Calculated properties

An O atom (bonded to 1 In, 1 Ga and 1 Zn; 3.18 Å from the defect) at interstitial H (charge -1; as a hydroxyl; nearest metals In at 2.6 Å, In at 2.6 Å, Ga at 2.7 Å, Ga at 2.8 Å and In at 2.8 Å) in amorphous InGaZnO4 of low density (5.24 g/cm³) was studied in r²SCAN (remark: not checked against measurements; a learned potential made the glass; metals trap two of the electrons, and in HSE06 such forms are almost never as stable as charge +1; without the cell's charged background, about 0.2 eV higher per unit of positive charge; with the core hole its sign may differ), where its O 1s binding energy shift in the initial-state approximation, relative to the O mean in the pristine film equals -0.06 eV and its initial-state contribution to the O 1s binding energy shift, referenced to the same atom with no defect present equals -0.12 eV.
An O atom (bonded to 1 In and 2 Ga; 3.20 Å from the defect) at interstitial H (charge -1; as a hydroxyl; nearest metals Ga at 2.4 Å, Ga at 2.5 Å, Ga at 2.5 Å, Ga at 2.7 Å and In at 3.3 Å) in amorphous In-Ga-Zn oxide (In:Ga:Zn = 1:3:2) was studied in r²SCAN (remark: not checked against measurements; a learned potential made the glass; it may ionize in a larger cell; metals trap two of the electrons, and in HSE06 such forms are almost never as stable as charge +1; without the cell's charged background, about 0.2 eV higher per unit of positive charge; with the core hole its sign may differ), where its O 1s binding energy shift in the initial-state approximation, relative to the O mean in the pristine film equals 0.18 eV and its initial-state contribution to the O 1s binding energy shift, referenced to the same atom with no defect present equals 0.13 eV.
Within r²SCAN, an O atom (bonded to 3 In and 1 Zn; 2.90 Å from the defect) at interstitial H (charge +1; as a hydroxyl; nearest metals Zn at 2.4 Å, In at 2.4 Å, Zn at 2.6 Å, Ga at 2.7 Å and Zn at 2.9 Å) in amorphous oxide with a metal composition of In:Ga:Zn = 2:2:1 (remark: not checked against measurements; a learned potential made the glass; without the cell's charged background, about 0.2 eV higher per unit of positive charge; with the core hole its sign may differ) is found to have an O 1s binding energy shift in the initial-state approximation, relative to the O mean in the pristine film of -0.03 eV and an initial-state contribution to the O 1s binding energy shift, referenced to the same atom with no defect present of -0.03 eV.
Within r²SCAN, an O atom (bonded to 1 In and 2 Zn; to 1 In and 3 Zn without the defect; 2.95 Å from the defect) at an O vacancy holding two H (charge +2; as one H on metal and a hydroxyl; the missing O was bonded to 3 In and 1 Zn; nearest metals In at 2.0 Å, Zn at 2.1 Å, In at 2.3 Å, In at 2.7 Å and Ga at 3.1 Å) in amorphous In-Ga-Zn oxide (In:Ga:Zn = 4:2:3) (remark: not checked against measurements; a learned potential made the glass; without the cell's charged background, about 0.2 eV higher per unit of positive charge; with the core hole its sign may differ) is found to have an O 1s binding energy shift in the initial-state approximation, relative to the O mean in the pristine film of -0.55 eV and an initial-state contribution to the O 1s binding energy shift, referenced to the same atom with no defect present of -0.01 eV.
Within r²SCAN, an O atom (bonded to 1 In, 1 Ga and 1 Zn; to 1 In, 1 Ga and 2 Zn without the defect; 1.88 Å from the defect) at interstitial H (charge -1; as a hydroxyl; nearest metals In at 2.5 Å, In at 2.6 Å, In at 2.8 Å, Zn at 2.8 Å and Ga at 3.0 Å) in amorphous In-Ga-Zn oxide (In:Ga:Zn = 1:1:2) (remark: not checked against measurements; a learned potential made the glass; metals trap two of the electrons, and in HSE06 such forms are almost never as stable as charge +1; includes a lasting rearrangement of the glass; without the cell's charged background, about 0.2 eV higher per unit of positive charge; with the core hole its sign may differ) is found to have an O 1s binding energy shift in the initial-state approximation, relative to the O mean in the pristine film of -0.13 eV and an initial-state contribution to the O 1s binding energy shift, referenced to the same atom with no defect present of -0.23 eV.
Within r²SCAN, an O atom (bonded to 2 In and 1 Ga; 2.86 Å from the defect) at interstitial H (charge -1; as H on metal; nearest metals In at 1.8 Å, Ga at 1.9 Å, Ga at 3.2 Å, In at 3.3 Å and Ga at 3.7 Å) in amorphous In-Ga-O with In:Ga = 1:2 (remark: not checked against measurements; a learned potential made the glass; usually not the lowest form at this charge; without the cell's charged background, about 0.2 eV higher per unit of positive charge; with the core hole its sign may differ) is found to have an O 1s binding energy shift in the initial-state approximation, relative to the O mean in the pristine film of -0.49 eV and an initial-state contribution to the O 1s binding energy shift, referenced to the same atom with no defect present of -0.11 eV.
Within r²SCAN, an O atom (bonded to 3 In and 1 Zn; 3.14 Å from the defect) at an O vacancy (charge 0; the missing O was bonded to 2 In and 2 Zn; nearest metals In at 1.8 Å, In at 2.2 Å, Zn at 2.4 Å, Zn at 3.0 Å and Zn at 3.4 Å) in amorphous In-Ga-Zn oxide (In:Ga:Zn = 1:1:4) (remark: not checked against measurements; a learned potential made the glass; it may ionize in a larger cell; with the core hole its sign may differ) is found to have an O 1s binding energy shift in the initial-state approximation, relative to the O mean in the pristine film of -0.07 eV and an initial-state contribution to the O 1s binding energy shift, referenced to the same atom with no defect present of 0.21 eV.
Within r²SCAN, an O atom (bonded to 1 In, 1 Ga and 1 Zn; 3.80 Å from the defect) at interstitial H (charge -1; as a hydroxyl; nearest metals In at 2.6 Å, In at 2.6 Å, Ga at 2.7 Å, Zn at 2.8 Å and In at 3.1 Å) in amorphous oxide with a metal composition of In:Ga:Zn = 3:1:2 (remark: not checked against measurements; a learned potential made the glass; it may ionize in a larger cell; metals trap two of the electrons, and in HSE06 such forms are almost never as stable as charge +1; without the cell's charged background, about 0.2 eV higher per unit of positive charge; with the core hole its sign may differ) is found to have an O 1s binding energy shift in the initial-state approximation, relative to the O mean in the pristine film of -0.14 eV and an initial-state contribution to the O 1s binding energy shift, referenced to the same atom with no defect present of -0.05 eV.
An O atom (bonded to 2 In and 2 Zn; 3.39 Å from the defect) at interstitial H (charge -1; as H on metal; nearest metals Zn at 1.7 Å, Zn at 1.8 Å, In at 2.1 Å, Zn at 3.1 Å and Zn at 3.7 Å) in amorphous In-Zn-O with In:Zn = 1:2 was studied in r²SCAN (remark: not checked against measurements; a learned potential made the glass; usually not the lowest form at this charge; without the cell's charged background, about 0.2 eV higher per unit of positive charge; with the core hole its sign may differ), where its O 1s binding energy shift in the initial-state approximation, relative to the O mean in the pristine film equals -0.20 eV and its initial-state contribution to the O 1s binding energy shift, referenced to the same atom with no defect present equals -0.05 eV.
Within r²SCAN, an O atom (bonded to 3 In and 1 Ga; 3.37 Å from the defect) at interstitial H (charge +1; as a hydroxyl; nearest metals Ga at 2.5 Å, Ga at 2.6 Å, Ga at 2.6 Å, In at 2.8 Å and In at 2.9 Å) in amorphous In-Ga-O with In:Ga = 2:1 (remark: not checked against measurements; a learned potential made the glass; without the cell's charged background, about 0.2 eV higher per unit of positive charge; with the core hole its sign may differ) is found to have an O 1s binding energy shift in the initial-state approximation, relative to the O mean in the pristine film of 0.01 eV and an initial-state contribution to the O 1s binding energy shift, referenced to the same atom with no defect present of -0.06 eV.
An O atom (bonded to 3 In and 1 Zn; 3.16 Å from the defect) at interstitial H (charge -1; as H on metal; nearest metals In at 1.9 Å, In at 2.3 Å, Zn at 2.6 Å, Zn at 2.9 Å and In at 3.2 Å) in amorphous In-Zn-O with In:Zn = 5:1 was studied in r²SCAN (remark: not checked against measurements; a learned potential made the glass; usually not the lowest form at this charge; without the cell's charged background, about 0.2 eV higher per unit of positive charge; with the core hole its sign may differ), where its O 1s binding energy shift in the initial-state approximation, relative to the O mean in the pristine film equals 0.29 eV and its initial-state contribution to the O 1s binding energy shift, referenced to the same atom with no defect present equals 0.02 eV.
Within r²SCAN, an O atom (bonded to 3 In and 1 Zn; 2.61 Å from the defect) at an O vacancy holding one H (charge -1; as H on metal; the missing O was bonded to 2 In and 2 Zn; nearest metals In at 1.6 Å, In at 1.9 Å, In at 2.5 Å, Zn at 2.5 Å and Zn at 2.8 Å) in amorphous oxide with a metal composition of In:Ga:Zn = 5:1:6 (remark: not checked against measurements; a learned potential made the glass; it may ionize in a larger cell; metals trap two of the electrons, and in HSE06 such forms are almost never as stable as charge +1; includes a lasting rearrangement of the glass; without the cell's charged background, about 0.2 eV higher per unit of positive charge; with the core hole its sign may differ) is found to have an O 1s binding energy shift in the initial-state approximation, relative to the O mean in the pristine film of 0.26 eV and an initial-state contribution to the O 1s binding energy shift, referenced to the same atom with no defect present of 0.24 eV.
Within r²SCAN, an O atom (bonded to 1 In and 3 Zn; 2.90 Å from the defect) at an O vacancy holding one H (charge -1; as H on metal; the missing O was bonded to 2 In and 2 Zn; nearest metals Zn at 1.9 Å, In at 1.9 Å, Zn at 2.3 Å, In at 2.6 Å and Zn at 3.7 Å) in amorphous oxide with a metal composition of In:Ga:Zn = 2:1:3 (remark: not checked against measurements; a learned potential made the glass; it may ionize in a larger cell; metals trap two of the electrons, and in HSE06 such forms are almost never as stable as charge +1; without the cell's charged background, about 0.2 eV higher per unit of positive charge; with the core hole its sign may differ) is found to have an O 1s binding energy shift in the initial-state approximation, relative to the O mean in the pristine film of -0.38 eV and an initial-state contribution to the O 1s binding energy shift, referenced to the same atom with no defect present of -0.12 eV.
An O atom (bonded to 4 Zn; 2.64 Å from the defect) at an O vacancy (charge 0; the missing O was bonded to 1 In and 3 Zn; nearest metals Zn at 1.7 Å, Zn at 1.8 Å, Zn at 2.1 Å, In at 2.2 Å and Zn at 2.9 Å) in amorphous In-Zn oxide (In:Zn = 1:5) was studied in r²SCAN (remark: not checked against measurements; a learned potential made the glass; it may ionize in a larger cell; with the core hole its sign may differ), where its O 1s binding energy shift in the initial-state approximation, relative to the O mean in the pristine film equals 0.55 eV and its initial-state contribution to the O 1s binding energy shift, referenced to the same atom with no defect present equals 0.37 eV.
An O atom (bonded to 3 In; 3.22 Å from the defect) at interstitial H (charge -1; as a hydroxyl; nearest metals In at 2.5 Å, In at 2.7 Å, Zn at 2.7 Å, In at 2.8 Å and Ga at 3.0 Å) in amorphous oxide with a metal composition of In:Ga:Zn = 2:1:1 was studied in r²SCAN (remark: not checked against measurements; a learned potential made the glass; metals trap two of the electrons, and in HSE06 such forms are almost never as stable as charge +1; includes a lasting rearrangement of the glass; without the cell's charged background, about 0.2 eV higher per unit of positive charge; with the core hole its sign may differ), where its O 1s binding energy shift in the initial-state approximation, relative to the O mean in the pristine film equals -0.04 eV and its initial-state contribution to the O 1s binding energy shift, referenced to the same atom with no defect present equals -0.07 eV.
Within r²SCAN, an O atom (bonded to 1 In and 3 Zn; 3.35 Å from the defect) at an O vacancy holding two H (charge +2; as one H on metal and a hydroxyl; the missing O was bonded to 3 In and 1 Ga; nearest metals Ga at 1.8 Å, In at 2.3 Å, In at 2.5 Å, In at 2.5 Å and Ga at 3.6 Å) in amorphous oxide with a metal composition of In:Ga:Zn = 2:1:2 (remark: not checked against measurements; a learned potential made the glass; without the cell's charged background, about 0.2 eV higher per unit of positive charge; with the core hole its sign may differ) is found to have an O 1s binding energy shift in the initial-state approximation, relative to the O mean in the pristine film of 0.04 eV and an initial-state contribution to the O 1s binding energy shift, referenced to the same atom with no defect present of 0.27 eV.
Within r²SCAN, an O atom (bonded to 4 In; 3.86 Å from the defect) at interstitial H (charge -1; as a hydroxyl; nearest metals In at 2.6 Å, In at 2.6 Å, In at 2.8 Å, In at 2.9 Å and In at 3.0 Å) in amorphous form of In₂O₃ (remark: not checked against measurements; a learned potential made the glass; it may ionize in a larger cell; metals trap two of the electrons, and in HSE06 such forms are almost never as stable as charge +1; includes a lasting rearrangement of the glass; without the cell's charged background, about 0.2 eV higher per unit of positive charge; with the core hole its sign may differ) is found to have an O 1s binding energy shift in the initial-state approximation, relative to the O mean in the pristine film of 0.14 eV and an initial-state contribution to the O 1s binding energy shift, referenced to the same atom with no defect present of -0.07 eV.
An O atom (bonded to 2 Ga and 1 Zn; 3.02 Å from the defect) at an O vacancy (charge +2; the missing O was bonded to 2 Ga and 2 Zn; nearest metals Ga at 2.2 Å, Ga at 2.4 Å, Zn at 2.5 Å, Zn at 2.7 Å and Ga at 3.0 Å) in amorphous Ga-Zn-O with Ga:Zn = 5:1 was studied in r²SCAN (remark: not checked against measurements; a learned potential made the glass; includes a lasting rearrangement of the glass; without the cell's charged background, about 0.2 eV higher per unit of positive charge; with the core hole its sign may differ), where its O 1s binding energy shift in the initial-state approximation, relative to the O mean in the pristine film equals -0.02 eV and its initial-state contribution to the O 1s binding energy shift, referenced to the same atom with no defect present equals 0.15 eV.
Within r²SCAN, an O atom (bonded to 3 In and 1 Zn; 3.24 Å from the defect) at interstitial H (charge -1; as H on metal; nearest metals In at 1.8 Å, In at 2.1 Å, Ga at 2.9 Å, In at 3.6 Å and In at 3.7 Å) in amorphous oxide with a metal composition of In:Ga:Zn = 10:1:1 (remark: not checked against measurements; a learned potential made the glass; usually not the lowest form at this charge; without the cell's charged background, about 0.2 eV higher per unit of positive charge; with the core hole its sign may differ) is found to have an O 1s binding energy shift in the initial-state approximation, relative to the O mean in the pristine film of -0.26 eV and an initial-state contribution to the O 1s binding energy shift, referenced to the same atom with no defect present of 0.26 eV.
Within r²SCAN, an O atom (bonded to 3 Zn; to 1 In and 2 Zn without the defect; 2.94 Å from the defect) at an O vacancy holding one H (charge -1; as H on metal; the missing O was bonded to 1 In, 1 Ga and 2 Zn; nearest metals Ga at 1.9 Å, Zn at 2.0 Å, Zn at 2.3 Å, In at 2.9 Å and Zn at 3.5 Å) in amorphous oxide with a metal composition of In:Ga:Zn = 1:3:6 (remark: not checked against measurements; a learned potential made the glass; it may ionize in a larger cell; metals trap two of the electrons, and in HSE06 such forms are almost never as stable as charge +1; without the cell's charged background, about 0.2 eV higher per unit of positive charge; with the core hole its sign may differ) is found to have an O 1s binding energy shift in the initial-state approximation, relative to the O mean in the pristine film of -0.71 eV and an initial-state contribution to the O 1s binding energy shift, referenced to the same atom with no defect present of -0.03 eV.
An O atom (neighbours Ga at 1.83 Å (which has 4 O), Ga at 1.87 Å (4 O), In at 2.27 Å (6 O); 2.13 Å from the defect) at an O vacancy (charge +2; the missing O was bonded to 1 In and 2 Ga; nearest metals Ga at 2.0 Å, Ga at 2.1 Å, In at 2.2 Å, Ga at 3.2 Å and In at 3.2 Å) in amorphous In-Ga oxide (In:Ga = 3:1) was studied in r²SCAN (remark: not checked against measurements; a learned potential made the glass; without the cell's charged background, about 0.2 eV higher per unit of positive charge; with the core hole its sign may differ), where its O 1s binding energy shift in the initial-state approximation, relative to the O mean in the pristine film equals 0.70 eV and its initial-state contribution to the O 1s binding energy shift, referenced to the same atom with no defect present equals 0.80 eV.
An O atom (bonded to 4 In; 3.45 Å from the defect) at interstitial H (charge +1; as a hydroxyl; nearest metals Zn at 2.4 Å, In at 2.5 Å, In at 2.8 Å, In at 3.0 Å and In at 3.1 Å) in amorphous oxide with a metal composition of In:Ga:Zn = 5:1:3 was studied in r²SCAN (remark: not checked against measurements; a learned potential made the glass; without the cell's charged background, about 0.2 eV higher per unit of positive charge; with the core hole its sign may differ), where its O 1s binding energy shift in the initial-state approximation, relative to the O mean in the pristine film equals -0.11 eV and its initial-state contribution to the O 1s binding energy shift, referenced to the same atom with no defect present equals 0.05 eV.
An O atom (bonded to 2 Ga and 1 Zn; 3.47 Å from the defect) at an O vacancy holding one H (charge +1; as H on metal; the missing O was bonded to 3 Ga; nearest metals Ga at 1.8 Å, Ga at 2.0 Å, Ga at 2.2 Å, Ga at 3.1 Å and Zn at 3.1 Å) in amorphous oxide with a metal composition of In:Ga:Zn = 1:4:1 was studied in r²SCAN (remark: not checked against measurements; a learned potential made the glass; without the cell's charged background, about 0.2 eV higher per unit of positive charge; with the core hole its sign may differ), where its O 1s binding energy shift in the initial-state approximation, relative to the O mean in the pristine film equals -0.69 eV and its initial-state contribution to the O 1s binding energy shift, referenced to the same atom with no defect present equals -0.06 eV.
Within r²SCAN, an O atom (bonded to 1 In and 2 Ga; 3.18 Å from the defect) at an O vacancy holding one H (charge -1; as H on metal; the missing O was bonded to 1 In and 2 Ga; nearest metals In at 1.5 Å, Ga at 1.7 Å, Ga at 2.7 Å, Ga at 3.5 Å and In at 3.7 Å) in amorphous In-Ga-O with In:Ga = 1:1 (remark: not checked against measurements; a learned potential made the glass; metals trap two of the electrons, and in HSE06 such forms are almost never as stable as charge +1; without the cell's charged background, about 0.2 eV higher per unit of positive charge; with the core hole its sign may differ) is found to have an O 1s binding energy shift in the initial-state approximation, relative to the O mean in the pristine film of -0.17 eV and an initial-state contribution to the O 1s binding energy shift, referenced to the same atom with no defect present of -0.21 eV.